Computed values

At the PET-MAD-S 1.6 (machine-learned potential) level, Li2TaNbO6 (No. 146) (+2% biaxial strain in the (0001) plane) shows a volume of 11.5 Å³/atom. According to MACE-MPA-0 (machine-learned potential), HfNb2CN2 (No. 164) has a bulk modulus B of 268 GPa.